Computed values

As3 Cd2 Ge2 P1 (C2), hydrogen interstitial defect by HSE06 hybrid DFT -> (0/+1) CTL above the VBM 0.82 eV, donor ionization energy (0/+1) 0.00 eV
inverse spinel Zn₂SnO₄ (Imma), aluminum at the zinc position, on the 4c site with fractional coordinates (0.25, 0.25, 0.25) by r²SCAN with HSE06 band edges (remark: further charges may be stable) -> (0/+1) CTL above the VBM 2.79 eV, donor ionization energy (0/+1) 0.03 eV
Ag2 F2 O6 Se2 Zr1 (Cmce), vanadium at the zirconium position by HSE06 hybrid DFT -> acceptor ionization energy (-1/0) 1.00 eV, (-1/0) CTL below the CBM 2.75 eV
PbB4O7 (Pmn21), F on O's site, site 2a at 0 0.76 0.39 by r²SCAN with HSE06 band edges (remark: further charges may be stable) -> (-1/+1) CTL above the VBM 4.86 eV, (-1/+1) CTL below the CBM 0.76 eV
B1 Cu1 Se2 (Pna2₁), silicon at the boron position by DD-RSH-CAM -> (-1/+1) CTL above the VBM 1.66 eV, (-1/+1) CTL below the CBM 1.21 eV
In2 O6 Te1 (P321), oxygen self-interstitial by r²SCAN with HSE06 band edges -> (+1/+2) CTL above the VBM 0.68 eV, (+1/+2) CTL below the CBM 2.40 eV, (0/+1) CTL above the VBM 1.66 eV, donor ionization energy (0/+1) 1.42 eV, (-2/0) CTL above the VBM 2.97 eV, (-2/0) CTL below the CBM 0.12 eV
copper aluminum sulfide CuAlS₂ (P4̄m2), copper on the aluminum site by HSE06 hybrid DFT (remark: further charges may be stable) -> acceptor ionization energy (-1/0) 0.22 eV, (-1/0) CTL below the CBM 2.54 eV, (-2/-1) CTL above the VBM 1.24 eV, (-2/-1) CTL below the CBM 1.52 eV
zinc beryllium telluride Zn₃BeTe₄ (P4̄3m), aluminum at the beryllium position by r²SCAN+rVV10 with HSE06 band edges -> (-1/+1) CTL above the VBM 2.27 eV, (-1/+1) CTL below the CBM 0.50 eV